Calculated properties

Experiment gives CoF3 (R-3c) a formation enthalpy of -185 kcal/mol, or -2.01 eV/atom (298 K). Within r2SCAN+U, cobaltic fluoride (No. 12) is found to have a formation energy of -2.10 eV/atom. Within r2SCAN+U, titanium vanadium chloride (TiVCl6) (No. 148) is found to have a formation energy of -1.62 eV/atom. Within DFT (r2SCAN), strontium cobalt niobium oxide (Sr2CoNbO6) (No. 225) is found to have a formation energy of -2.77 eV/atom. Within DFT (r2SCAN), SrZn5 intermetallic (No. 191) is found to have a formation energy of -0.23 eV/atom.